Calculated properties

1. gas-phase reaction Cu(Me-amd)2 + H2O → Cu(OH)(Me-amd) + HMe-amd, Me-amd: N,N'-dimethylacetamidinato: PBE0-D3(BJ) magnitude of the imaginary frequency at the transition state 92 cm-1, breaking O-H bond length in the transition state 0.998 Å, breaking Cu-N bond length in the transition state 2.464 Å, r‡(N···H), forming 1.733 Å, r‡(Cu···O), forming 2.342 Å
2. the gas-phase reaction SiF3(OEt) → SiF2(OEt) + F: CCSD(T)//PBE0-D3(BJ) bond strength as the dissociation enthalpy at T = 298 K 688.4 kJ/mol
3. the gas-phase reaction BH2(vinyl) → BH3 + C2H2: ωB97M(2)//PBE0-D3(BJ) (remark: not checked against measurements) ΔH_rxn at 298 K 202.8 kJ/mol
4. bare Ru(0001) slab, reaction Hf(NO3)4 → HfN4O12* (with its ring open) at a full inhibitor layer of (dimethylamino)trimethylsilane (bound by SiMe3(NMe2) → SiC5H14N* + ½ H2; 1.9 per nm²), less one molecule per cell,, lateral cell area 1.57 nm², under 10 Pa of gas: transition-state theory on optB88-vdW//r²SCAN+rVV10 (remark: not checked against measurements; an upper limit; other bonds change too; with estimated vibrations) log10(r_net / s⁻¹) per site at 150 °C, competing reactions neglected 4.1, log10(r_net / s⁻¹) per site at 250 °C, competing reactions neglected 4.0, log10(r_net / s⁻¹) per site at 350 °C, competing reactions neglected 4.0
5. oxygen interstitial defect in a-In-Ga-O, In/Ga = 3/1, at a site where it relaxes in charge state 0 to a peroxide ion, with O–In bonds of 2.23 and 2.24 Å on one O and 2.07 and 2.17 Å on the other: r2SCAN meta-GGA (remark: a learned potential made the glass; not checked against measurements, and a related check on crystals missed; one site in one model) transition level ε(0/2-) measured from the VBM 0.88 eV
6. Mo(C₆H₆)(NH₂)* on the Mo/N-terminated β-Mo₂N(001) surface: rev-vdW-DF2 (remark: this method missed its lab check) ΔE_form (ref. Mo(s), CH₄(g), NH₃(g), H₂(g)) 4.62 eV
7. amorphous Si₃N₄ film surface with NH₂ and NH site densities of 4.3 and 4.3 nm⁻², respectively, reaction N-H* + Mo(MeCp)(CO)2(NO) → N-Mo(CO)2(NO)* + MeCpH (Mo(MeCp)(CO)2(NO) = dicarbonyl(methylcyclopentadienyl)(nitrosyl)molybdenum), slab cell with a surface area of 1.16 nm²: rev-vdW-DF2//r²SCAN+rVV10 (remark: r2SCAN+rVV10 missed its lab check on barriers; its edge-sharing tetrahedra may be unusually reactive; one patch of a glass that a learned potential made; the slab has a lower form) ETS − EIS, with the adsorbed state as initial state (IS) 1.49 eV, ΔETS (vs. separated reactants) 0.73 eV
8. tetragonal (P42/nmc) Hf0.5Zr0.5O2 with Gd on 6.25% of the cation sites and compensating vacancies on 1.56% of the O sites, clamped to the polar phase's (111) plane at +1% biaxial strain, in its own lowest orientation, one quasi-random Hf15Zr15Gd2O63 cell: HSE06 on r²SCAN+rVV10 geometries (remark: the same calculation in r2SCAN+rVV10 missed its lab check; the tetragonal cell is distorted, and is tetragonal only on average) relative energy (polar Pca2_1 film = 0) 22.9 meV per formula unit